Computed values

Task: estimate the DFT (r2SCAN) result for ordered Hf0.5Zr1.5Bi (Cmmm).
Answer: first-neighbor distance r(Zr–Bi) 3.01 Å and first-neighbor distance r(Hf–Zr) 3.14 Å

Task: estimate the r2SCAN+U result for NpF3 (P63/mmc).
Answer: first-neighbor distance r(Np–F) 2.39 Å

Task: estimate the r2SCAN+rVV10 result for C18H13Cl2NO3 (P-1).
Answer: first-neighbor distance r(C–H) 1.08 Å, first-neighbor distance r(C–O) 1.22 Å, first-neighbor distance r(C–N) 1.30 Å, shortest C–C distance 1.37 Å and first-neighbor distance r(C–Cl) 1.73 Å

Task: estimate the DFT (r2SCAN) result for FrPtTeO6 (P312).
Answer: first-neighbor distance r(Te–O) 1.95 Å, first-neighbor distance r(Pt–O) 1.98 Å and first-neighbor distance r(Fr–O) 3.12 Å

Q: What does DFT (r2SCAN) give for La3Rh2Pd2Ge4 (Immm)?
A: The first-neighbor distance r(Rh–Ge) is 2.46 Å, the first-neighbor distance r(Pd–Ge) is 2.51 Å, the first-neighbor distance r(La–Ge) is 3.19 Å and the first-neighbor distance r(La–Rh) is 3.24 Å.

Task: estimate the r2SCAN+U+rVV10 result for C4H8MnN2O6 (C2/c).
Answer: first-neighbor distance r(N–H) 1.02 Å, first-neighbor distance r(H–C) 1.09 Å, first-neighbor distance r(C–O) 1.25 Å and first-neighbor distance r(Mn–O) 2.17 Å

Q: What does r2SCAN+rVV10 give for TlBiSeS (R3m)?
A: The first-neighbor distance r(Bi–S) is 2.86 Å, the first-neighbor distance r(Bi–Se) is 2.93 Å and the first-neighbor distance r(Tl–S) is 3.14 Å.

Q: What does DFT (r2SCAN) give for Ca5Ge3 (I4/mcm)?
A: The shortest Ge–Ge distance is 2.56 Å and the first-neighbor distance r(Ca–Ge) is 3.02 Å.